The (010) face of CuGeNO [Pmc2<sub>1</sub>] (film thickness 6.7 Å) was studied in HSE06, where its electron affinity equals 3.95 eV. Within HSE06, neutral As on the Hg site (site 3 of 4) in CdHg<sub>4</sub>As<sub>2</sub>I<sub>4</sub> [P2<sub>1</sub>] (44-atom cell, μ<sub>i</sub> = μ<sub>i</sub>(pure element)) (remark: doubtful: it includes the strain energy of another functional's geometry) is found to have a formation energy of 2.13 eV. Within HSE06, the (100) face of LaPd<sub>7</sub>As<sub>2</sub> [I4/mmm] (film thickness 8.3 Å) (remark: doubtful: it includes the strain energy of another functional's geometry) is found to have a specific surface energy of 1.01 J m⁻². Within LDA, Ta-site Sn (3-fold site) in hexagonal perovskite Ba<sub>5</sub>Ta<sub>4</sub>O<sub>15</sub> (substitution level 1/4) is found to have a net spin magnetic moment per cell of 1 μ_B and a largest on-site spin moment of 0.333 μ_B. A 2D sheet of Hf<sub>3</sub>TiTe<sub>8</sub> [R-3m] (3 layers thick) was studied in rev-vdW-DF2 (remark: doubtful), where its density of states within about 0.2 eV of the Fermi energy equals 0.257 states/eV per atom. Within GGA-PBEsol, Tl<sub>2</sub>ZrBr<sub>6</sub> [R-3] is found to have a calculated largest energy gap near the Fermi level of 2.438 eV and a calculated energy separation between the highest filled and lowest empty states of 2.438 eV. Within BLYP, a neutral Ir monovacancy in Ir<sub>2</sub>HgO<sub>6</sub> [P-31m] (27-atom cell, μ<sub>i</sub> = μ<sub>i</sub>(pure element)) (remark: doubtful: it includes the strain energy of another functional's geometry) is found to have a formation energy of 3.59 eV. Fe<sub>5</sub>Co<sub>3</sub>Pt<sub>2</sub> [P4/mmm] was studied in GGA-PBEsol, where its enthalpy of formation equals -0.08 eV atom⁻¹. Hg substituting for Au (next to 1 Au, 1 In and 6 Sn) in Au2InSn3 [P-6m2] (1 in 12) was studied in r²SCAN, where its lattice parameter a equals 4.396 Å, its c lattice constant equals 18.09 Å, its doped-site bond distance d<sub>avg</sub>, averaged over the 8 nearest neighbours equals 2.989 Å and its ΔV/V (per-atom volumes) equals 0.933 %. Within HSE06, In substituting for Pb in Ca5Pb3 [P63/mcm] (1 in 12) is found to have a density of states within about 0.4 eV of the Fermi energy of 0.425 states/eV per atom. The (110) face of HfCu<sub>2</sub> [I4/mmm] (film thickness 4.6 Å) was studied in LDA (remark: doubtful: it includes the strain energy of another functional's geometry), where its specific surface energy equals 1.81 J m⁻². Within PBE0-1/3, In-site Ti in InAl<sub>4</sub>BAs<sub>6</sub> [P3m1] (substitution level 1/4) (remark: doubtful) is found to have a calculated largest energy gap near the Fermi level of 0.921 eV. The (100) surface of Ni3Sn [I4/mmm] (3.8 Å film) was studied in r²SCAN+rVV10, where its electron work function equals 4.71 eV. Within r²SCAN, PdPt<sub>2</sub>Al [P4/mmm] is found to have a calculated density of 14.83 g/cm^3, a mean nearest-neighbor separation of 2.739 Å, an average distance from Pt to its 12 nearest neighbors of 2.747 Å and an average distance from Pd to its 12 nearest neighbors of 2.747 Å. SnSe [I4/mmm] was studied in GGA-PBEsol, where its density of states within about 0.4 eV of the Fermi energy equals 0.178 states/eV per atom. S-site Se (5-fold site) in BaLaAgS<sub>3</sub> [Cmcm] (substitution level 1/18) was studied in r²SCAN, where its substitutional energy equals 0.17 eV. The (110) face of InBN<sub>2</sub> [I-42d] (film thickness 6.3 Å) was studied in LDA, where its electron affinity equals 4.53 eV. Within MS-PBEl, the (100) surface of Ni8SnAs2 [P-1] (8.2 Å film) is found to have a density of states within about 0.2 eV of the Fermi energy of 0.813 states/eV per atom. Within GGA-PBEsol, the (110) surface of Ca5Ga [P4/mmm] (10.6 Å film) is found to have an electron work function of 2.89 eV. Zn-site Ag (site 3 of 4) in BeZn<sub>4</sub>S<sub>3</sub>Te<sub>2</sub> [R3m] (6.25% Ag doping) was studied in HSE06 (remark: doubtful: a missing or small moment may come from starting with too little spin, or none), where its net spin magnetic moment per cell equals 0.000 μ_B and its largest on-site spin moment equals 0.000 μ_B. N-site C (site 2 of 5) in AlN [R3m] (substitution level 1/35) was studied in PET-OMat-S (machine-learned potential), where its substitutional energy equals 4.32 eV. Within r²SCAN, neutral Ru on the Mo site (next to 8 Mo) in Mo<sub>8</sub>Ru [I4/mmm] (27-atom supercell) is found to have a density of states within about 0.4 eV of the Fermi energy of 0.862 states/eV per atom. Within PET-OMat-S (machine-learned potential), Sb-site Sn in Na<sub>2</sub>ScSbSe<sub>4</sub> [P2/m] (substitution level 1/4) is found to have a substitutional energy of -0.21 eV. Within r²SCAN+rVV10, CaCoSi [P4/nmm] is found to have a density of states within about 0.4 eV of the Fermi energy of 0.533 states/eV per atom.